| formula | system | theory | remark | detachment energy of sulfur as a free atom, with the charge state staying at +2 [eV] | Eb(S) at EF = EV of a-InGaZnO4 (vs. free S atom, Eb > 0 means bound) [eV] | energy gain on capture of a free S atom (positive if bound), Fermi level at the centre of the a-InGaZnO4 gap [eV] |
|---|---|---|---|---|---|---|
| an O vacancy with added S near the interface of amorphous SiO2 on amorphous InGaZnO4 (model 2) | 1.7 Å into the amorphous SiO2 from interface 1 | HSE06 | one site in one model; includes a wider rearrangement of the stack; not checked against measurements | 3.73 | 3.73 | 3.73 |